mBEEF predicts that ZrPdNiGa (F-43m) has a cell volume per atom of 15.2 Å3/atom.

r2SCAN predicts that AgAlSiSe₄ (I-4) (-1% uniaxial strain along [001]) has a theoretical electronic band gap of 2.30 eV.